Crystal, Space group, System, Method, Result, observed
silicon diselenide, "Ibam, orthorhombic", "B on the Si site (BSi), 25% B doping", PBE+D3(BJ), unit-cell edge length a 5.211 angstrom; b-axis length 10.03 angstrom; lattice parameter c 5.729 angstrom; average nearest-neighbor distance at the 4-coordinate dopant site 2.078 angstrom; relative variation of the volume per atom -7.181 %, -
1T-tantalum(IV) sulfide, -, -, r²SCAN+D3(BJ), unit-cell edge length a 3.365 angstrom; lattice parameter c 5.921 angstrom, "a = 3.36, c = 5.9 Å (octahedral coordination)"
ordered Mg0.5Zn0.5O, "C2/m, monoclinic", -, PBEsol, unit-cell edge length a 9.951 angstrom; b-axis length 3.002 angstrom; lattice parameter c 5.183 angstrom, -
Pb2SSe, P4mm, "Ag substituting for Pb (next to 2 S and 4 Se), 1 in 16", PBEsol, unit-cell edge length a 4.209 angstrom; lattice parameter c 5.979 angstrom; average nearest-neighbor distance at the 6-coordinate dopant site 2.910 angstrom; relative variation of the volume per atom -2.339 %, -
YMoSe3, "P3m1, trigonal", -, PBE+D3(BJ), unit-cell edge length a 3.940 angstrom; lattice parameter c 9.514 angstrom; calculated density 5.474 g cm⁻³; mean nearest-neighbour distance 2.552 angstrom; mean interlayer spacing ⟨d⟩ 9.514 angstrom, -
Li2LuIn, "Fm-3m, cubic", -, PBE, unit-cell edge length a 6.771 angstrom; calculated density 6.499 g cm⁻³; mean nearest-neighbour distance 2.932 angstrom; minimum atomic pair distance r_min 2.932 angstrom, -
ordered AlP0.6As0.4, "R3m, rhombohedral", -, PBE, unit-cell edge length a 3.957 angstrom; lattice parameter c 48.44 angstrom, -
PbTiSe3, R3m, "Nb substituting for Ti, 25% Nb", rev-vdW-DF2, unit-cell edge length a 3.724 angstrom; lattice parameter c 31.17 angstrom; average nearest-neighbor distance at the 6-coordinate dopant site 2.639 angstrom; relative variation of the volume per atom 0.260 %, -
3C-SiC, F-43m, -, PBEsol, unit-cell edge length a 4.359 angstrom; calculated density 3.215 g cm⁻³; mean nearest-neighbour distance 1.888 angstrom; average distance between C and its 4 nearest neighbours 1.888 angstrom, "a = 4.35 Å (fcc), density = 3.17 g/cm³ (β, whiskers)"
Y3In2N5, "R-3m, rhombohedral", -, PBE, unit-cell edge length a 3.449 angstrom; lattice parameter c 40.83 angstrom, -
germanium-IV, -, "substitutional B (BGe), 1 of 32 replaced", PBE, unit-cell edge length a 6.979 angstrom; average nearest-neighbor distance at the 4-coordinate dopant site 2.149 angstrom; relative variation of the volume per atom -3.499 %, -
In2Al2N3P, Cm, -, PBEsol, unit-cell edge length a 12.70 angstrom; b-axis length 3.501 angstrom; lattice parameter c 6.020 angstrom, -